Formula & Symmetry & Case & Functional & Remark & Result & measured \\
\hline
ScTi$_{2}$FeO$_{6}$ (scandium titanium iron oxide) & R3 & - & DFT-r2SCAN & - & net magnetization 0.30 μB per atom & - \\
TaGeSi & I4mm & - & DFT-PBE & - & DOS within ~0.2 eV of E$_{F}$ 0.276 states/eV per atom & - \\
Ge$_{3}$Ga$_{2}$Se$_{6}$ & R3m & - & rev-vdW-DF2 & - & volume per atom 22.7 Å³/atom & - \\
Au2CuSn3 & Cm & - & PET-OMat-S (machine-learned potential) & - & lowest zone-centre optic mode frequency (negative when imaginary) 34.44 cm⁻¹ & - \\
TiMo intermetallic & Cmmm & - & EAM (force field) & doubtful: it relaxed to a cell whose proportions differ from the given one's by over 8% & bulk modulus 167 GPa & - \\
TiRu$_{2}$In intermetallic & P4/mmm & - & WC & - & computed band gap 0.00 eV & - \\
Ru2Cl3Br3 & Amm2 & +2.4% biaxial strain in the (001) plane & rVV10 & - & volume per atom 25.4 Å³/atom & - \\
Pb4C3Ge & P-4m2 & at 4 GPa & DFT (LDA) & doubtful & DOS within ~0.2 eV of E$_{F}$ 0.139 states/eV per atom & - \\
Ti$_{2}$Si$_{3}$C$_{5}$ & R3m & +1.2% biaxial strain parallel to (0001) & DFT-r2SCAN & - & ε$_{zz}$ (z normal to the (0001) plane) -0.597 % & - \\
ZnSiN$_{2}$ & P3m1 & pressurized to 5 GPa & DFT-PBEsol & - & volume per atom 10.2 Å³/atom & - \\
MgZnSe$_{2}$ (magnesium zinc selenide) & R3m & uniaxial [0001] strain of +3% & HSE06@PBE & - & computed band gap 2.52 eV & - \\
Al2PAs & R-3m & - & MACE-MPA-0 (machine-learned potential) & - & bulk modulus 93 GPa & - \\
GaSc$_{3}$O$_{6}$ (gallium scandium oxide) & R3 & +0.5% biaxial strain parallel to (0001) & DFT-PBEsol & - & volume per atom 11.2 Å³/atom & - \\
Sn$_{5}$Si$_{3}$ (tin silicide) & P$\bar{4}$3m & lattice parameters set to Sn$_{5}$Ge$_{3}$ values & DFT-PBEsol & - & average nearest-neighbor distance 2.679 Å; ⟨d$_{NN}$⟩ (Si site, 4-fold coordination) 2.662 Å & - \\
CdZnIn$_{4}$O$_{8}$ (cadmium zinc indium oxide) & F$\bar{4}$3m & - & MACE-MPA-0+D3(BJ) (machine-learned potential) & - & enthalpy of formation -1.69 eV atom⁻¹ & - \\
cubic Laves phase Al$_{2}$Ca & - & - & DFT-r2SCAN & - & enthalpy of formation -0.36 eV atom⁻¹ & formation enthalpy = -100 kJ/mol \\